* K₃NaW₂O₈ (C2/c, No. 15): MPB, on r2SCAN with the gap of HSE06 shortest wavelength with anomalous dispersion in a waveguide 712 nm
* Ruddlesden-Popper Sr₂TiO₄ (I4/mmm, No. 139): MPB, on r2SCAN with the gap of HSE06 shortest wavelength with anomalous dispersion in a waveguide 674 nm
* Cd₄SeS₃ (Pmn2₁, No. 31): MPB, on r2SCAN+rVV10 with the gap of HSE06 shortest wavelength with anomalous dispersion in a waveguide 933 nm
* SrAlTaO5 (C2/c): MPB, on r2SCAN with the gap of HSE06 shortest wavelength with anomalous dispersion in a waveguide 654 nm
* Bi₂Mg₄O₉ (P3̄c1, No. 165): MPB, on r2SCAN with the gap of HSE06 shortest wavelength with anomalous dispersion in a waveguide 875 nm
* Ba₅In₄Te₄S₇ (Imm2, No. 44): MPB, on r2SCAN+rVV10 with the gap of HSE06 shortest wavelength with anomalous dispersion in a waveguide 874 nm
* Ba₂TiS₄ (Pnma, No. 62): MPB, on r2SCAN+rVV10 with the gap of HSE06 shortest wavelength with anomalous dispersion in a waveguide 794 nm
* BiScTe3 (R3m): MPB, on r2SCAN with the gap of HSE06 shortest wavelength with anomalous dispersion in a waveguide 945 nm
* Ba₃Lu₄O₉ (R32, No. 155): MPB, on r2SCAN with the gap of HSE06 shortest wavelength with anomalous dispersion in a waveguide 620 nm
* Rb₂Sc₂In₂O₇ (P3̄1m, No. 162): MPB, on r2SCAN with the gap of HSE06 shortest wavelength with anomalous dispersion in a waveguide 714 nm
* Mg₃In₂S₆ (R3, No. 146): MPB, on r2SCAN+rVV10 with the gap of HSE06 shortest wavelength with anomalous dispersion in a waveguide 777 nm
* MgCd7O8 (Fm-3m): MPB, on r2SCAN with the gap of HSE06 (remark: the shortest wavelength that was tried) shortest wavelength with anomalous dispersion in a waveguide 1259 nm